Computed values

HSE06 ΔSCF on r2SCAN+rVV10 geometries predicts that a surface Hf atom (bonded to 5 O, and to Cl of the adsorbate; 1.6 Å below the adsorbate-free surface's top heavy atom) beside intact adsorbed WCl6 on HfO2(-111) (monoclinic, hydroxylated, 2.3 terminal OH nm⁻² + 2.3 bridging OH nm⁻²) (at a coverage of 0.76/nm²) (remark: its lab check passed, but had no case like this; at best metastable, as a reacted form is lower; a bond of the surface opens; less sure for a transition metal in a compound) has a core-level Hf 4f7/2 binding-energy shift (relative to the substrate's own line) of 0.20 eV.